Calculated properties

crystal; symmetry; case; theory; remark; result
MgAc2O4; I4/mmm; neutral vacant Mg site, 35-atom cell, from the pure elements; MS-PBEl; doubtful: it includes the strain energy of another functional's geometry; formation energy 7.85 eV
Cs3MnI5; I4/mcm; Ra atom occupying a Cs lattice site (10-fold site), 1 in 12; r²SCAN+rVV10; -; "net spin moment of the cell 19 μB; largest spin moment on one atom 4.405 μB"
Ni3PdCu; Cmcm; -; MACE-MPA-0 (machine-learned potential); -; volume 12.1 Å³ per atom
YbCuSb; Cmc21; Sn atom occupying a Sb lattice site, 1 in 8; r2SCAN; doubtful: it includes the strain energy of another functional's geometry; substitution energy 0.73 eV
Pd3Ni3Ag2Sn4; P2/m; neutral vacant Ag site (site 2 of 2), 24-atom cell; PBEsol; -; density of states within about 0.4 eV of the Fermi level 0.421 states/eV per atom
ZrIBr2; Amm2; neutral vacant Br site (site 3 of 3), 32-atom cell, from the pure elements; PET-MAD-S 1.6 (machine-learned potential); doubtful: it includes the strain energy of another functional's geometry; formation energy 3.61 eV
Ta3W3Mo; R3m; -; MACE-MPA-0 (machine-learned potential); -; "shear modulus (Hill average) 101.4 GPa; Young's modulus (Hill average) 273.9 GPa; elastic constant C11 439.1 GPa; elastic constant C12 233.3 GPa; elastic constant C13 253.8 GPa; elastic constant C33 391.3 GPa"
cubic ZnSe; -; Ir atom occupying a Zn lattice site, 1 in 16; r2SCAN; -; substitution energy 3.57 eV